- MgBe2Te3 (space group Cc), Mg vacancy: r2SCAN+rVV10 with HSE06 band edges (remark: further charges may be stable) unpaired electrons (charge -1) 1, unpaired electrons (charge -2) 0.00
- cubic Ba2InNbO6 (space group Fm-3m), N substituting for O: r2SCAN with HSE06 band edges (remark: further charges may be stable) unpaired electrons (charge +2) 1, unpaired electrons (charge 0) 1, unpaired electrons (charge -1) 0.00
- zircon-type LuVO4 (space group I41/amd), V on Lu's site: r2SCAN with HSE06 band edges unpaired electrons (charge +2) 0.00, unpaired electrons (charge +1) 1, unpaired electrons (charge 0) 2, unpaired electrons (charge -1) 3
- rhombohedral ordered MgBr0.5Cl1.5 (space group R-3m), H interstitial defect: r2SCAN+rVV10 with HSE06 band edges unpaired electrons (charge +1) 0.00, unpaired electrons (charge 0) 1, unpaired electrons (charge -1) 0.00
- M'-type LuO4Ta, Mn substituting for Ta: r2SCAN with HSE06 band edges (remark: further charges may be stable) unpaired electrons (charge +1) 1, unpaired electrons (charge 0) 2, unpaired electrons (charge -1) 3, unpaired electrons (charge -2) 4, unpaired electrons (charge -3) 5
- moganite (SiO2) (space group C2/c), N on O's site, site 8f at 0.21 0.43 0.69: r2SCAN with HSE06 band edges unpaired electrons (charge +1) 2, unpaired electrons (charge 0) 1, unpaired electrons (charge -1) 0.00
- tetragonal Ba2FO3Sc (space group I4mm), Sc monovacancy: r2SCAN with HSE06 band edges unpaired electrons (charge +2) 1, unpaired electrons (charge +1) 0.00, unpaired electrons (charge -2) 1, unpaired electrons (charge -3) 0.00
- monoclinic P8Sr5 (space group C2/m), Se substituting for P, atomic position 4i: 0.29, 0, 0.74: r2SCAN+rVV10 with HSE06 band edges unpaired electrons (charge +1) 0.00, unpaired electrons (charge 0) 1, unpaired electrons (charge -1) 0.00
- perovskite O3ScY, antisite Sc on the Y sublattice: r2SCAN with HSE06 band edges (remark: further charges may be stable) unpaired electrons (charge 0) 0.00, unpaired electrons (charge -1) 1, unpaired electrons (charge -2) 0.00
- monoclinic AgC3N5O5 (space group P21/c), O monovacancy, site multiplicity 4, Wyckoff letter e, coordinates 0.1 0.66 0.47: r2SCAN with HSE06 band edges (remark: Its formation energy is below zero at every Fermi level, so either the crystal takes up this defect in bulk, or a competing phase that would limit it isn't listed) unpaired electrons (charge +1) 1, unpaired electrons (charge 0) 0.00
- rhombohedral HgNa4P2 (space group R-3m), Na monovacancy, direct coordinates 0 0 0.4, Wyckoff symbol 6c: r2SCAN+rVV10 with HSE06 band edges (remark: further charges may be stable) unpaired electrons (charge 0) 1, unpaired electrons (charge -1) 0.00
- orthorhombic GeO8Ti3 (space group C222), antisite Ti on the Ge sublattice: r2SCAN with HSE06 band edges (remark: Its formation energy is below zero at every Fermi level, so either the crystal takes up this defect in bulk, or a competing phase that would limit it isn't listed) unpaired electrons (charge +3) 1, unpaired electrons (charge +2) 0.00, unpaired electrons (charge 0) 0.00